DFT results

We ran LAK on r2SCAN geometries on a Zn atom (bonded to 4 O; 3.90 Å from the defect) at interstitial H (charge -1; as H on metal; nearest metals Zn at 1.7 Å, Zn at 1.7 Å, In at 2.7 Å, In at 3.0 Å and Zn at 3.0 Å) in a-In-Zn-O (cation ratio In:Zn = 1:5) (remark: such values missed their lab check; a learned potential made the glass; usually not the lowest form at this charge; the sign means little, as η is near 1) and found that its quadrupole coupling C_Q of ⁶⁷Zn is 13.7 MHz.
When a free-standing (110) slab of polar orthorhombic (Pca21) HfO2 with 8 cation layers (polar axis c, with 3 H2O taken up on each face per 36 Å² cell) is calculated with r2SCAN+rVV10 (remark: not checked against measurements), the mean bond length of O bound to 3 cations (at the surface) is 2.09 Å, the mean Bader charge of O bound to 3 cations (at the surface) is -1.31 e, the mean bond length of OH bound to 1 cation (at the surface) is 2.09 Å, the mean Bader charge of OH bound to 1 cation (at the surface) is -0.69 e, the mean bond length of OH bound to 2 cations (at the surface) is 2.16 Å and the mean Bader charge of OH bound to 2 cations (at the surface) is -0.69 e.
We ran r2SCAN on S migration by the vacancy mechanism in wurtzite AlN [P63mc] (path: the lowest for long-range travel within one plane, on N's site, paired with a vacancy of N, charge +2) (remark: the pair may not be bound; a rival form or path lies close; a doubtful electronic state; not checked against measurements) and found that its migration volume (positive if pressure raises the barrier) is 2.5 Å³, its slope of the migration barrier with tensile biaxial strain in the (001) plane is -47 meV/%, its slope of the migration barrier with tensile strain under uniaxial stress along [100] (minimum over orientations) is -78 meV/% and its slope of the migration barrier with tensile strain under uniaxial stress along [100] (maximum over orientations) is 97 meV/%.
When Mo(C6H6)2 on an a-Al2O3 surface with an OH density of 7.2 nm⁻² (coverage 0.90 per nm², intact) is calculated with r2SCAN+rVV10 (remark: one small patch, and a learned potential made the glass; the surface is metastable, as it has a lower form), the deformation energy of the surface is 0.04 eV, the deformation energy of the adsorbate is 0.02 eV, the interaction energy of the deformed adsorbate and surface is -0.97 eV and the nonlocal dispersion term of the adsorption energy is -0.56 eV.
When dissociation of adsorbed CH3CCH into CH2CCH* and H* on Al-terminated θ-CuAl2(001) is calculated with harmonic transition-state theory on rev-vdW-DF2 (remark: this method missed its lab check on barriers), the log10 of the forward rate constant in s⁻¹ (200 °C) is 1.8, the log10 of the forward rate constant in s⁻¹ (300 °C) is 3.6, the log10 of the forward rate constant in s⁻¹ (400 °C) is 4.9, the log10 of the backward rate constant in s⁻¹ (300 °C, per site at unit coverages) is 5.1 and the log10 of the reaction probability per collision from the gas (300 °C) is 0.0.
We ran DD-RSH-CAM on Al-site Hf in zinc-blende AlSb (remark: this method missed its lab check on levels) and found that its zero phonon line (hole capture at charge 0) is 1.09 eV, its relaxation energy (hole capture at charge 0) is 0.09 eV, its emission peak if radiative (hole capture at charge 0) is 1.00 eV and its emission width at 300 K (hole capture at charge 0) is 0.16 eV.
When an isolated pair of neutral B and Xe atoms (lowest electronic state found, classical scattering by the repulsive part of the potential, by centre-of-mass energy) is calculated with scalar-relativistic ωB97M-V (remark: not checked against measurements), the momentum-transfer cross section (at 100 eV) is 3.11 Å², the momentum-transfer cross section (at 300 eV) is 1.64 Å², the momentum-transfer cross section (at 1000 eV) is 0.737 Å² and the momentum-transfer cross section (at 3000 eV) is 0.306 Å².
We ran PBE0-D3(BJ) on the gas-phase reaction TaCl4(NHMe) → TaHCl4 + HN=CH2 (remark: not checked against measurements; the saddle lies below the separated products) and found that its activation enthalpy at 298 K (one step) is 189.2 kJ/mol and its activation entropy at 298 K and 1 bar (one step) is -16 J/(mol K).